Computed values

r2SCAN+rVV10 predicts that triclinic Sc2Si4O11 (P-1, No. 2) (remark: doubtful) has a directionally averaged hole effective mass (harmonic mean) of 5.636 m₀. r²SCAN gives Sr3Sc2O6 (I4/mmm) a directionally averaged hole effective mass (harmonic mean) of 1.304 m₀. LDA predicts that rhombohedral ordered ZnSe0.25Te0.75 (R3m, No. 160) has a directionally averaged hole effective mass (harmonic mean) of 0.162 m₀, a Hill shear modulus of 27.09 GPa, an E_Hill of 70.36 GPa, an elastic tensor component C11 of 100.0 GPa and an elastic tensor component C12 of 39.74 GPa. mBJ predicts that Na3AsSe4 (I-43m) has a directionally averaged hole effective mass (harmonic mean) of 0.976 m₀. LDA gives orthorhombic Li3TaSe2Te2 (Cmm2, No. 35) (remark: doubtful) a directionally averaged hole effective mass (harmonic mean) of 1.184 m₀. LAK predicts that trigonal InBNP (P3m1, No. 156) has a directionally averaged hole effective mass (harmonic mean) of 0.318 m₀. HLE17 predicts that trigonal ScKTe2 (P-3m1, No. 164) has a directionally averaged hole effective mass (harmonic mean) of 0.382 m₀. PBEsol predicts that rutile SnO2 (P42/mnm) has a directionally averaged hole effective mass (harmonic mean) of 1.390 m₀. r²SCAN predicts that monoclinic Al2InBNP3 (Cm, No. 8) (remark: doubtful: the gap is so narrow that the bands may be inverted) has a directionally averaged hole effective mass (harmonic mean) of 0.224 m₀. LDA predicts that AgAlSnS4 (I-4) has a directionally averaged hole effective mass (harmonic mean) of 0.444 m₀, a Hill shear modulus of 20.14 GPa, an E_Hill of 51.82 GPa, an elastic tensor component C11 of 56.45 GPa and an elastic tensor component C12 of 25.04 GPa. MS1 predicts that cubic MgTiRhGa (F-43m, No. 216) has a directionally averaged hole effective mass (harmonic mean) of 0.824 m₀. mBEEF gives rhombohedral NaBiSeTe (R3m, No. 160) (remark: doubtful) a directionally averaged hole effective mass (harmonic mean) of 0.671 m₀. PBEsol predicts that orthorhombic Zn2SiO4 (Cmmm, No. 65) (remark: doubtful) has a directionally averaged hole effective mass (harmonic mean) of 1.654 m₀. PBEsol+D3(BJ) gives GaSeI (P21/m) (remark: doubtful: it relaxed to a cell whose proportions differ from the given one's by over 8%) a directionally averaged hole effective mass (harmonic mean) of 0.405 m₀, a Hill shear modulus of 13.48 GPa, an E_Hill of 33.59 GPa and a Hill-averaged Poisson ratio of 0.246. r2SCAN+D4 gives tetragonal ordered Cs0.5Li0.5I (P4/nmm, No. 129) a directionally averaged hole effective mass (harmonic mean) of 0.669 m₀. PBEsol predicts that FrKAg2Te2 (P-3m1) has a directionally averaged hole effective mass (harmonic mean) of 0.105 m₀, a Hill shear modulus of 15.33 GPa, an E_Hill of 38.69 GPa, an elastic tensor component C11 of 71.03 GPa and an elastic tensor component C12 of 32.17 GPa.